First-principles data

Sn2SSe (Cm) by rev-vdW-DF2 → energy relative to the Pmn21 order 0.742 meV/atom